crystal	space group	theory	cell volume per atom [Å3/atom]
Ca2Mn2N3H	Cmcm, orthorhombic	r2SCAN	12.1
Sc3In2N5	R-3m	r2SCAN	11.9